Computed values

formula  system  theory  remark  quadrupole coupling C_Q of ¹⁷O [MHz]  field-gradient asymmetry η
amorphous InGaZnO4 (cooled at 270 K/ps)  O atom (bonded to 2 In, 1 Ga and 1 Zn; 2.96 Å from the defect) at interstitial H (charge -1; as H on metal; nearest metals Zn at 1.7 Å, In at 1.8 Å, Zn at 2.9 Å, Ga at 3.2 Å and In at 3.4 Å)  DFT (r2SCAN)  such values missed their lab check; a learned potential made the glass; usually not the lowest form at this charge; includes a lasting rearrangement of the glass  1.35  0.51